First-principles data

Rh5Si3 (101) surface (Pbam) | DFT (r2SCAN) | γ_surf: 2.04 J m⁻²
LuY2Ga3O9 (P63cm), (21-30) surface | DFT (r2SCAN) | γ_surf: 1.02 J m⁻²
AsTeSe4 (C2/m), (100) surface | r2SCAN+D4 | γ_surf: 0.16 J m⁻²
IrZnGa2 (101) surface (P4_2/mnm) | DFT (r2SCAN) | γ_surf: 1.47 J m⁻²
PdSn2O6 (110) surface (P4_2/mnm) | DFT (r2SCAN) | γ_surf: 1.30 J m⁻²
V5Mn7Fe4 (211) surface (P-43m) | DFT (r2SCAN) | γ_surf: 2.20 J m⁻²
Pt2HgCd (112) surface (I4/mmm) | DFT (r2SCAN) | γ_surf: 1.04 J m⁻²
CoGeTe (102) surface (Pbca), no spin | r2SCAN+rVV10 | γ_surf: 1.34 J m⁻²
TlNbI3Br2Cl (P1), (110) surface | r2SCAN+rVV10 (remark: may be polar) | γ_surf: 0.22 J m⁻²
BaTaO3 (110) surface (Pm-3m) | DFT (r2SCAN) | γ_surf: 1.40 J m⁻²
TlNbI6 (11-20) surface (R3) | r2SCAN+rVV10 | γ_surf: 0.19 J m⁻²
Zr5Pb2Te (010) surface (Cmcm) | r2SCAN+rVV10 | γ_surf: 1.45 J m⁻²
Sc4PtAu3 (111) surface (Im-3m) | DFT (r2SCAN) | γ_surf: 1.35 J m⁻²
calcium dioxide (10-1) surface (C2/c) | DFT (r2SCAN) | γ_surf: 0.58 J m⁻²
TaNbNi6 (110) surface (P4/mmm), no spin | DFT (r2SCAN) | γ_surf: 2.86 J m⁻²
Ca2BeH2F4 (105) surface (I-42m) | r2SCAN+rVV10 (remark: perhaps lowered by a distortion) | γ_surf: 0.43 J m⁻²
YZrRh (112) surface (Pnma) | DFT (PBEsol) | γ_surf: 1.53 J m⁻²
tristrontium tungstate (001) surface (P2_1/c) | DFT (r2SCAN) | γ_surf: 0.97 J m⁻²
vaterite LuBO3 (C2/c), (30-1) surface | DFT (r2SCAN) | γ_surf: 1.02 J m⁻²
Sn4O3S (R3), (01-12) surface | r2SCAN+rVV10 | γ_surf: 0.40 J m⁻²
BaSrTiSnO6 (311) surface (F-43m) | DFT (r2SCAN) | γ_surf: 1.41 J m⁻²
Hg2WO5 (10-1) surface (P1) | DFT (r2SCAN) | γ_surf: 0.23 J m⁻²
Cs3(P2O2F10)(PF6) (P-1), (1-10)-oriented surface | r2SCAN+rVV10 | γ_surf: 0.16 J m⁻²
Ba4Zn3Ga5 (11-28) surface (P-6m2) | DFT (r2SCAN) | γ_surf: 0.69 J m⁻²
Ti2SnO6 (P321), (10-11) surface | DFT (r2SCAN) | γ_surf: 1.22 J m⁻²
Ca2Te7O16 (001) surface (C2) | DFT (r2SCAN) | γ_surf: 0.46 J m⁻²
FeCrO2(OH)2 (10-17) surface (R3m) | r2SCAN+rVV10 (remark: may be polar) | γ_surf: 1.16 J m⁻²
Th2CH2 (0001) surface (P-3m1) | r2SCAN+D4 | γ_surf: 0.94 J m⁻²
YCrB4 (110) surface (Pbam) | r2SCAN+rVV10 | γ_surf: 3.25 J m⁻²
Mg6GaSi2 (01-13) surface (P-3m1) | DFT (r2SCAN) | γ_surf: 0.86 J m⁻²
PbP (010) surface (Pmma) | DFT (r2SCAN) | γ_surf: 0.33 J m⁻²
ZnAs2Cl2 (10-2) surface (P2/m) | r2SCAN+rVV10 | γ_surf: 0.43 J m⁻²